Simulation summary

| formula | space group | case | functional | avg. NN distance r_NN [Å] | film thickness t from the outermost nuclear positions [Å] | minimum atomic pair distance r_min [Å] |
|---|---|---|---|---|---|---|
| MgPd2Cu | Fm-3m | (110) face, thickness t = 8.6 Å | r²SCAN | 2.611 | 6.843 | 2.598 |
| Zn2Al7 | P-31m | (10-10) face, thickness t = 16.9 Å | r²SCAN | 2.737 | 15.23 | 2.675 |